[r2SCAN molecular dynamics] Si(100)-(2×1), with one Br on each dimer atom, one impact of a neutral 25 eV Ne atom, incident along the normal, aimed at a point 0.1 Å from the highest Si atom, on a line that passes 0.77 Å from Br 2.1 Å above the top and 0.10 Å from Si at the top, slab at 0 K, depths below the host's highest atom, negative above it (remark: one trajectory, not a mean): kinetic energy of the projectile (at 0.8 fs) = 24.99 eV, kinetic energy of the projectile (at 5 fs) = 24.90 eV, kinetic energy of the projectile (at 9.3 fs) = 23.71 eV, kinetic energy of the projectile (at 13.8 fs) = 16.20 eV, kinetic energy of the projectile (at 17.3 fs) = 8.07 eV, kinetic energy of the projectile (at 21.1 fs) = 9.99 eV
[r2SCAN molecular dynamics] β-Si3N4(0001) with 6.0 NH2 and 6.0 NH per nm², after adding 2.7 HCl per nm², one impact of a neutral 50 eV Ar atom, incident along the normal, on a line that passes 1.67 Å from Cl 1.9 Å above the top and 1.51 Å from H 0.5 Å above the top, slab at 0 K, depths below the host's highest atom, negative above it (remark: one trajectory, not a mean): kinetic energy of the projectile (at 0.8 fs) = 50.01 eV, kinetic energy of the projectile (at 5 fs) = 49.92 eV, kinetic energy of the projectile (at 9.2 fs) = 49.31 eV, kinetic energy of the projectile (at 13.4 fs) = 47.05 eV, kinetic energy of the projectile (at 17.7 fs) = 43.25 eV, kinetic energy of the projectile (at 22.2 fs) = 42.16 eV
[r2SCAN molecular dynamics] Ge(100)-(2×1), with one Cl on each dimer atom, one impact of a neutral 25 eV Ar atom, incident along the normal, on a line that passes 0.71 Å from Ge 2.6 Å below the top and 1.29 Å from Ge 4.0 Å below the top, slab at 0 K, depths below the host's highest atom, negative above it (remark: one trajectory, not a mean): kinetic energy of the projectile (at 37.6 fs) = 23.32 eV, kinetic energy of the projectile (at 43.7 fs) = 22.45 eV, kinetic energy of the projectile (at 61.6 fs) = 2.28 eV, kinetic energy of the projectile (at 120.4 fs) = 3.07 eV, kinetic energy of the projectile (at 174.4 fs) = 3.12 eV, kinetic energy of the projectile (at 228.4 fs) = 3.27 eV